Computed values

When ordered GaTe0.5S0.5 (R-3m, No. 166) is calculated with MACE-MPA-0 (machine-learned potential), the bulk modulus B0 is 62 GPa.

When Ca3AsBr3 (Pm-3m) (on the lattice of Ca3AsCl3) is calculated with PBEsol, the bulk modulus B0 is 54 GPa.

We ran PBEsol on rock-salt silver monochloride (Fm-3m, No. 225) and found that its bulk modulus B0 is 57 GPa. In the lab, it shows a bulk modulus of 44 GPa.

When wurtzite cadmium(II) telluride is calculated with PBE+D3, the bulk modulus B0 is 40 GPa. In experiments on CdTe (phase not stated), the bulk modulus is 44.5 GPa (4 K, adiabatic).

When TiSiC2 (R3m, No. 160) is calculated with r2SCAN, the bulk modulus B0 is 191 GPa.

We ran PET-OMat-S (machine-learned potential) on Mn3Co2RuGe6 (Cmmm) and found that its bulk modulus B0 is 144 GPa.

When Cu2CdHfO4 (C2/m) is calculated with MACE-MPA-0 (machine-learned potential), the bulk modulus B0 is 101 GPa.

We ran r2SCAN on MnS (manganous sulfide) (Fm-3m, No. 225) (remark: not the ground state) and found that its bulk modulus B0 is 75 GPa. When MnS (Fm-3m) is measured, the bulk modulus is 81 GPa (alabandite, XRD under pressure).

We ran PBE on Ba2AlTaO6 (barium aluminum tantalate) (Fm-3m, No. 225) and found that its bulk modulus B0 is 163 GPa.

When Ga2AlP3 (Imm2, No. 44) is calculated with PBE, the bulk modulus B0 is 78 GPa.

When KMgSb (P4/nmm, No. 129) (on the lattice of KMgBi) is calculated with PBEsol, the bulk modulus B0 is 18 GPa.

We ran optB88-vdW on TaVC2 (P4/mmm) (on the lattice of TaNbC2) and found that its bulk modulus B0 is 201 GPa.